Al12Sr (I4/mmm) by DFT-r2SCAN → principal component of the electric field gradient at the strontium site 0.20 ×10²¹ V/m², EFG asymmetry (Sr) 0.00, abs(CQ) for Sr 1.50 MHz, highest ν_NQR(Sr) 0.250 MHz
MgMn2Au9 (P4/mmm) by DFT-r2SCAN → principal component of the electric field gradient at the magnesium site -0.04 ×10²¹ V/m², principal component of the electric field gradient at the manganese site 0.07 ×10²¹ V/m², EFG asymmetry (Mn) 0.22, abs(CQ) for Mn 0.544 MHz, highest ν_NQR(Mn) 0.162 MHz
BaSrNbO4 (I4mm) by DFT-r2SCAN → principal component of the electric field gradient at the barium site -6.45 ×10²¹ V/m², EFG asymmetry (Ba) 0.00, abs(CQ) for Ba 36.8 MHz, highest ν_NQR(Ba) 18.4 MHz, principal component of the electric field gradient at the strontium site -4.00 ×10²¹ V/m², EFG asymmetry (Sr) 0.00
Au4Rb6F (P4/mnc) by DFT-r2SCAN → principal component of the electric field gradient at the fluorine site -0.87 ×10²¹ V/m², EFG asymmetry (F) 0.00
CsRb3K4I8 (R-3m) by r2SCAN+rVV10 → principal component of the electric field gradient at the cesium site -1.34 ×10²¹ V/m², EFG asymmetry (Cs) 0.00, abs(CQ) for Cs 0.111 MHz, highest ν_NQR(Cs) 0.024 MHz, principal component of the electric field gradient at the rubidium site -0.85 ×10²¹ V/m², EFG asymmetry (Rb) 0.55
InPb2RbCl8 (P2/m) by r2SCAN+rVV10 → principal component of the electric field gradient at the rubidium site 3.84 ×10²¹ V/m², EFG asymmetry (Rb) 0.31, abs(CQ) for Rb 12.4 MHz, highest ν_NQR(Rb) 6.29 MHz, principal component of the electric field gradient at the lead site -10.8 ×10²¹ V/m², EFG asymmetry (Pb) 0.99
C9H9NNaO7PS (P-1) by r2SCAN+rVV10 → principal component of the electric field gradient at the sodium site -0.87 ×10²¹ V/m², EFG asymmetry (Na) 0.46, abs(CQ) for Na 2.18 MHz, highest ν_NQR(Na) 1.13 MHz, principal component of the electric field gradient at the phosphorus site -1.46 ×10²¹ V/m², EFG asymmetry (P) 0.71
GaAg2Sr2 (C2/m) by DFT-r2SCAN → principal component of the electric field gradient at the gallium site 4.37 ×10²¹ V/m², EFG asymmetry (Ga) 0.03, abs(CQ) for Ga 18.1 MHz, highest ν_NQR(Ga) 9.03 MHz
Cd2BaK2O4 (C2/m) by DFT-r2SCAN → principal component of the electric field gradient at the potassium site 3.48 ×10²¹ V/m², EFG asymmetry (K) 0.10, abs(CQ) for K 5.08 MHz, highest ν_NQR(K) 2.54 MHz, principal component of the electric field gradient at the barium site 12.2 ×10²¹ V/m², EFG asymmetry (Ba) 0.90
IrFeCa (Imma) by DFT-r2SCAN → principal component of the electric field gradient at the calcium site -0.25 ×10²¹ V/m², EFG asymmetry (Ca) 0.61, abs(CQ) for Ca 0.249 MHz, highest ν_NQR(Ca) 0.051 MHz, principal component of the electric field gradient at the iron site -7.15 ×10²¹ V/m², EFG asymmetry (Fe) 0.54
CaGa2S4 (calcium gallium sulfide) (Cccm) by DFT-r2SCAN → principal component of the electric field gradient at the calcium site 1.16 ×10²¹ V/m², EFG asymmetry (Ca) 0.81, abs(CQ) for Ca 1.14 MHz, highest ν_NQR(Ca) 0.228 MHz, principal component of the electric field gradient at the gallium site -3.69 ×10²¹ V/m², EFG asymmetry (Ga) 0.48
AlKPo2 (I4/mcm) by r2SCAN+rVV10 → principal component of the electric field gradient at the potassium site 1.71 ×10²¹ V/m², EFG asymmetry (K) 0.00, abs(CQ) for K 2.49 MHz, highest ν_NQR(K) 1.25 MHz, principal component of the electric field gradient at the aluminum site -0.30 ×10²¹ V/m², EFG asymmetry (Al) 0.00
CmTlPo2 (R-3m) by r2SCAN+rVV10 → principal component of the electric field gradient at the thallium site -2.47 ×10²¹ V/m², EFG asymmetry (Tl) 0.00, principal component of the electric field gradient at the polonium site 8.72 ×10²¹ V/m², EFG asymmetry (Po) 0.01
AuCuK4Sb2 (C2/m) by r2SCAN+rVV10 → principal component of the electric field gradient at the potassium site -0.81 ×10²¹ V/m², EFG asymmetry (K) 0.10, abs(CQ) for K 1.18 MHz, highest ν_NQR(K) 0.593 MHz, principal component of the electric field gradient at the copper site -7.78 ×10²¹ V/m², EFG asymmetry (Cu) 0.04
C32H28Ag2F2N2O4 (P-1) by r2SCAN+rVV10 → principal component of the electric field gradient at the silver site 14.5 ×10²¹ V/m², EFG asymmetry (Ag) 0.55, principal component of the electric field gradient at the nitrogen site -7.55 ×10²¹ V/m², EFG asymmetry (N) 0.29, abs(CQ) for N 3.73 MHz, highest ν_NQR(N) 3.07 MHz
Pd2CoTi (P4/mmm) by DFT-r2SCAN → principal component of the electric field gradient at the titanium site -0.39 ×10²¹ V/m², EFG asymmetry (Ti) 0.00, abs(CQ) for Ti 2.34 MHz, highest ν_NQR(Ti) 0.502 MHz, principal component of the electric field gradient at the cobalt site -1.16 ×10²¹ V/m², EFG asymmetry (Co) 0.00
Sb2XeF16 (P-1) by r2SCAN+rVV10 → principal component of the electric field gradient at the xenon site -59.9 ×10²¹ V/m², EFG asymmetry (Xe) 0.02, abs(CQ) for Xe 165 MHz, highest ν_NQR(Xe) 82.6 MHz
RhBa6I3Br2 (C2/m) by r2SCAN+rVV10 → principal component of the electric field gradient at the rhodium site -1.93 ×10²¹ V/m², EFG asymmetry (Rh) 0.84, principal component of the electric field gradient at the bromine site 0.30 ×10²¹ V/m², EFG asymmetry (Br) 0.43, abs(CQ) for Br 2.21 MHz, highest ν_NQR(Br) 1.14 MHz
SrCa2Ga2Si2 (Immm) by DFT-r2SCAN → principal component of the electric field gradient at the silicon site 1.37 ×10²¹ V/m², EFG asymmetry (Si) 0.48
Cu2RhSr2 (Immm) by DFT-r2SCAN → principal component of the electric field gradient at the copper site 5.89 ×10²¹ V/m², EFG asymmetry (Cu) 0.01, abs(CQ) for Cu 31.3 MHz, highest ν_NQR(Cu) 15.7 MHz
Zr3K2OF12 (R-3m) by DFT-r2SCAN → principal component of the electric field gradient at the zirconium site -7.33 ×10²¹ V/m², EFG asymmetry (Zr) 0.53, abs(CQ) for Zr 31.2 MHz, highest ν_NQR(Zr) 8.92 MHz, principal component of the electric field gradient at the oxygen site 0.096 ×10²¹ V/m², EFG asymmetry (O) 0.00
C2H7IN6 (Pna21) by r2SCAN+rVV10 → principal component of the electric field gradient at the iodine site 8.71 ×10²¹ V/m², EFG asymmetry (I) 0.32, abs(CQ) for I 145 MHz, highest ν_NQR(I) 42.6 MHz
In2CuAgTe2Se2 (C2) by r2SCAN+rVV10 → principal component of the electric field gradient at the silver site -1.59 ×10²¹ V/m², EFG asymmetry (Ag) 1, principal component of the electric field gradient at the copper site -1.27 ×10²¹ V/m², EFG asymmetry (Cu) 0.35, abs(CQ) for Cu 6.74 MHz, highest ν_NQR(Cu) 3.44 MHz
PdNiBaAs2 (I-4m2) by DFT-r2SCAN → principal component of the electric field gradient at the barium site -3.63 ×10²¹ V/m², EFG asymmetry (Ba) 0.00, abs(CQ) for Ba 20.7 MHz, highest ν_NQR(Ba) 10.4 MHz, principal component of the electric field gradient at the nickel site 0.38 ×10²¹ V/m², EFG asymmetry (Ni) 0.00